[r2SCAN] L10 IrMn (P4/mmm, no. 123): resistivity × mean free path (ρλ) = 10.6 10⁻¹⁶ Ω m², minimum ρλ over the transport axes = 9.2 10⁻¹⁶ Ω m², ρ0λ along the worst transport axis = 15.5 10⁻¹⁶ Ω m², signed spin polarisation of the current (majority +, minority −) = 0.00 %
[vdW-DF-cx] HfNb3S8 (P2/m): mean atomic volume = 19.3 Å^3/atom
[r²SCAN+rVV10] chalcopyrite GaSb0.5As0.5: r2SCAN-BTE phonon thermal conductivity at 300 K, maximised over all directions = 22.67 W/mK
[PBEsol] AlB2-type Al2Th: density = 6.95 g/cc, formation energy ΔEcp relative to the most competing phases = -34 meV atom⁻¹, density of states at the Fermi level = 0.20 per eV per atom [lab value: density 6.85 g/cm³ (AlB2 type, powder, X-ray density)]
[r2SCAN] SiBAs (Imm2, no. 44), (010) facet: surface energy γ = 1.25 J/m²
[r²SCAN+rVV10] Ga2AuLiTe4 (I-42m, no. 121): mean atomic volume = 29.1 Å^3/atom
[r2SCAN] Ca2Ge3O8 (C2/m, no. 12), (22-1) facet: surface energy γ = 0.92 J/m²
[perturbation theory (r²SCAN)] AuAg3Sb4Te4 (Pc, no. 7), temperature: 600, bands: hse06, carriers: holes, doping: 19: electronic dielectric constant supplied to AMSET = 29.5